hcp Hf [P63/mmc], dilute Au solute; r²SCAN (remark: it replaces Hf); heat of solution from its element: -0.48 eV; heat of solution at saturation: 0.90 eV; change of volume: -7.5 Å³ per solute atom